First-principles data

At the PET-OMAD-S (machine-learned potential) level, RuCoSi2 (P4/mmm) shows a VRH shear modulus G of 98.08 GPa, a Young's modulus (Voigt–Reuss–Hill average) of 259.1 GPa, a second-order elastic constant C11 of 361.3 GPa, a second-order elastic constant C12 of 194.8 GPa, a second-order elastic constant C13 of 156.3 GPa and a second-order elastic constant C33 of 430.2 GPa.

According to DFT (PBEsol), rutile SnO2 (P42/mnm) (under 6 GPa pressure) has a conduction-band effective mass of 0.19 m0. Measurements on SnO2 (P42/mnm) at ambient pressure find an electron mass of 0.3 m_e (density-of-states).

According to DFT (PBE), MgZnSSe (Pmm2) ((010) in-plane biaxial strain of +1.6%) has a volume of 23.8 Å3/atom.

At the r²SCAN+SOC level, HfSnTiN3 (I4mm) shows a theoretical band gap of 0.00 eV.